Q: What does transition-state theory on r2SCAN+rVV10 give for Pt/W(110), single adatom at a close-packed step (remark: this method missed its lab check on barriers; the slab's magnetism may be an artefact)?
A: The Γ_edge per path for hops along the step foot at 25 °C is 6200 s⁻¹, the Γ_edge per path for hops along the step foot at 100 °C is 310000 s⁻¹, the Γ_edge per path for hops along the step foot at 250 °C is 2.7e+07 s⁻¹ and the Γ_edge per path for hops along the step foot at 400 °C is 3.2e+08 s⁻¹.

Q: What does transition-state theory on PBEsol with r2SCAN+rVV10's prefactor give for one adsorbed aluminum atom at a step with a triangular microfacet (B type) on the (0001) surface of magnesium (remark: the same calculation in r2SCAN+rVV10 missed its lab check on barriers; the adatom is metastable, as it's lower once it enters or rearranges the surface)?
A: The Γ_edge per path for hops along the step foot at 25 °C is 2.7e+08 s⁻¹, the Γ_edge per path for hops along the step foot at 100 °C is 1.8e+09 s⁻¹, the Γ_edge per path for hops along the step foot at 250 °C is 1.6e+10 s⁻¹ and the Γ_edge per path for hops along the step foot at 400 °C is 5.4e+10 s⁻¹.

Q: What does transition-state theory on RPBE with PBEsol's prefactor give for Mg/Ta(110), single adatom at a close-packed step (remark: the same calculation in r2SCAN+rVV10 missed its lab check on barriers; only a scale, as the barrier is under 3 kT)?
A: The Γ_edge per path for hops along the step foot at 400 °C is 2.3e+11 s⁻¹.

Q: What does transition-state theory on RPBE with r2SCAN+rVV10's prefactor give for a single Bi adatom at a close-packed step of Ag(100) (remark: the same calculation in r2SCAN+rVV10 missed its lab check on barriers)?
A: The Γ_edge per path for hops along the step foot at 25 °C is 2.6e+07 s⁻¹, the Γ_edge per path for hops along the step foot at 100 °C is 2.4e+08 s⁻¹, the Γ_edge per path for hops along the step foot at 250 °C is 3e+09 s⁻¹ and the Γ_edge per path for hops along the step foot at 400 °C is 1.2e+10 s⁻¹.

Q: What does transition-state theory on r2SCAN+rVV10 with PBEsol's prefactor give for a single Pd adatom at an A step (with a square microfacet) of Rh(111) (remark: this method missed its lab check on barriers; the slab's magnetism may be an artefact)?
A: The Γ_edge per path for hops along the step foot at 25 °C is 14000 s⁻¹, the Γ_edge per path for hops along the step foot at 100 °C is 710000 s⁻¹, the Γ_edge per path for hops along the step foot at 250 °C is 6.1e+07 s⁻¹ and the Γ_edge per path for hops along the step foot at 400 °C is 7.2e+08 s⁻¹.

Task: estimate the transition-state theory on r2SCAN+rVV10 result for one adsorbed tungsten atom at a step with a triangular microfacet (B type) on the (111) surface of copper (remark: this method missed its lab check on barriers; the adatom is metastable, as it's lower once it enters or rearranges the surface; functionals disagree on its spin).
Answer: Γ_edge per path for hops along the step foot at 25 °C 3.2e+07 s⁻¹, Γ_edge per path for hops along the step foot at 100 °C 2.8e+08 s⁻¹, Γ_edge per path for hops along the step foot at 250 °C 3.3e+09 s⁻¹ and Γ_edge per path for hops along the step foot at 400 °C 1.3e+10 s⁻¹

Task: estimate the transition-state theory on r2SCAN+rVV10 with PBEsol's prefactor result for the isolated Pt adatom on Zr(0001) at an A step (square microfacet) (remark: this method missed its lab check on barriers; the slab's magnetism may be an artefact).
Answer: Γ_edge per path for hops along the step foot at 25 °C 120 s⁻¹, Γ_edge per path for hops along the step foot at 100 °C 14000 s⁻¹, Γ_edge per path for hops along the step foot at 250 °C 3.2e+06 s⁻¹ and Γ_edge per path for hops along the step foot at 400 °C 6.5e+07 s⁻¹